Calculated properties

vacancy-compensated Ba-doped HfO2 (monoclinic, P21/c) with 3.12% Ba on cation sites and 1.56% vacancies on O sites, coherent with the (001) plane of the polar phase at -1% biaxial strain, in its own most stable orientation, one SQS supercell (Hf31BaO63); DFT-PBEsol (remark: not checked against measurements); shortest edge of the pseudocubic cell: 4.970 Å; middle edge of the pseudocubic cell: 5.196 Å; longest edge of the pseudocubic cell: 5.310 Å
O-vacancy defect in an a-In-Zn-O film composition of In:Zn = 1:1 (atomic), mean for O sites in In1Zn3 coordination; DFT (r2SCAN) (remark: a learned potential made the glass; not checked against measurements); energy relative to the average O site (charge +2): 0.01 eV
NH2/NH3-terminated AlN(0001) (3:1, one ligand on every top Al) after NH2-to-Br exchange at 6.0 sites/nm², reaction NH2(surface) + HBr(g) → Br(surface) + NH3(g), 1.00 nm² slab cell; HSE06//r2SCAN+rVV10 (remark: not checked against measurements; a rebuilt layer, which a real surface needn't reach; the polar slab has an unscreened field); mean reaction energy (from zero up to this coverage): -0.68 eV; mean reaction energy (from 3.0 per nm² up to this coverage): -0.43 eV
amorphous In-Ga-Zn oxide (In:Ga:Zn = 2:3:1), H atom (neighbours Zn at 1.85 Å (which has 5 O), Zn at 1.86 Å (4 O); nearest O at 2.57 and 2.58 Å) with the most spin in its sphere at interstitial H (charge 0; as H on metal; nearest metals Zn at 1.9 Å, Zn at 1.9 Å, In at 2.8 Å, In at 3.0 Å and Ga at 3.2 Å); LAK on r2SCAN geometries (remark: a learned potential made the glass; this form is never the stable one in HSE06); net s spin on the atom (in its PAW sphere): 0.190 electrons